First-principles data

amorphous SiO2 with 4.1 OH per nm², reaction [C2H3O2]* + Ti(NMe2)4 → NMe2* + [C2H3O2]Ti(NMe2)3 (Ti(NMe2)4 = tetrakis(dimethylamido)titanium) at a full inhibitor layer of acetic acid (bound by AcOH + OH* → C2H3O2* + H2O; 3.4 per nm²), less one molecule per cell,, 1.45 nm² cell
functional: ωB97M-V//r2SCAN+rVV10
remark: not checked against measurements; one patch of a glass that a learned potential made; the slab has a lower form
E(adsorbed products) − E(separated reactants): -1.41 eV

TiO2:Sr (rutile, 2 Sr_Ti + 2 V_O in 8 f.u.), lowest-energy config. found, stress = 0, SG P1, ideal rutile axes, a ≤ b
functional: r2SCAN+rVV10
remark: this method missed its lab check; the rutile cell is probably only metastable; the rutile cell is partly reconstructed; functionals give different forms of the rutile cell; undoped rutile TiO2 comes out much too soft
wavenumber of the soft transverse optical phonon polarised along a: 73 1/cm
ω_soft (E ∥ b): 251 1/cm
soft TO mode frequency for E ∥ c: 306 1/cm
ratio of the soft-mode dielectric strength to the ionic permittivity along a: 0.18
ratio of the soft-mode dielectric strength to the ionic permittivity along b: 0.10
relative weight of the soft mode in the phonon part of the permittivity (E ∥ c): 0.08